| compound | space group | method | remark | mixing enthalpy with respect to P63/mmc SrLiSn and P63/mmc SrLiAl [meV/atom] |
|---|---|---|---|---|
| Sr$_{4}$Li$_{4}$Al$_{3}$Sn | P3m1 | LAK | doubtful: it includes the strain energy of another functional's geometry | -3.032 |